First-principles data

Q: What does RPBE at r²SCAN's lattice give for N on O's site next to interstitial H in MgO (Fm-3m) (charge +1, Cs but nearly C3v symmetry)?
A: The bond length H-N (at the defect) is 1.026 Å and the distance H···O (to the nearest acceptor that the defect's H faces) is 2.172 Å.